Simulation summary

[GW (G₀W₀@PBE)] ZrSnSSe3 (P3m1), +2.4% biaxial strain in the (0001) plane: calculated E_g^dir = 1.730 eV
[r2SCAN] 8H-SiC: calculated bandgap energy = 2.15 eV [experimental value: band gap 2.86 eV (8H, indirect, exciton gap)]
[rVV10] B1 Mn3 N3 (P4/mmm): electronic DOS in a window of about ±0.2 eV centered on the Fermi energy = 0.640 states/eV per atom, spin polarisation in the vicinity of the Fermi level = 4.40 %, maximum atom-resolved spin moment = 2.840 Bohr magnetons
[EAM (force field)] FePtPd3Ni3 (P-4m2), +0.75% shear strain between [001] and [100]: elastic strain energy = 0.180 meV per atom, shear stress τ = 0.592 GPa